LAK on r2SCAN geometries gives an O atom (bonded to 1 In and 2 Ga; 3.10 Å from the defect) (the higher in coupling of 2 such) at an O vacancy (charge 0; the missing O was bonded to 2 In and 1 Ga; nearest metals Ga at 1.4 Å, In at 2.1 Å, In at 2.5 Å, Ga at 2.9 Å and Ga at 3.3 Å) in amorphous In-Ga-O with In:Ga = 1:2 (remark: such values missed their lab check; a learned potential made the glass) an electric quadrupole coupling constant C_Q of the O-17 nucleus of 3.95 MHz.